hexagonal ScAlB4 (P6/mmm), superlattice with 1/1 periodicity by PET-OMat-S (machine-learned potential) => E_form -0.48 eV/atom